According to r²SCAN+rVV10, tetragonal NbSiSe in P4/nmm, #129 has a nearest neighbours (Si–Si) of 2.42 Å, a nearest neighbours (Nb–Si) of 2.63 Å and a nearest neighbours (Nb–Se) of 2.71 Å. According to DFT-r2SCAN, orthorhombic YNi6Al6 in Immm, #71 (remark: metallic, and in good metals electrons carry most of the heat) has a bulk over shear modulus of 1.71, a longitudinal sound speed of 6.84 km/s, a transverse sound speed of 3.92 km/s, a mean sound speed of 4.35 km/s, a Debye temperature of 547 K and a minimum lattice thermal conductivity of 1.5 W/(m K). At the DFT-r2SCAN level, beta-NiZn in Pm-3m, #221 shows a nearest neighbours (Ni–Zn) of 2.47 Å. According to r²SCAN+rVV10, monoclinic Y6As2TeSe3 in C2/m, #12 has a daylight through a 10 nm film of 79 %, a width of hyperbolic range of 0.00 eV and a mean interband ε2 from 800 to 2500 nm of 17.